First-principles data

Experimentally, unstrained KBr (rocksalt, Fm-3m) has a bulk modulus of 14.8 GPa (293 K). When KBr (Fm-3m) (on the lattice of KI) is calculated with SevenNet-0+D3(BJ) (machine-learned potential), the bulk modulus is 5 GPa.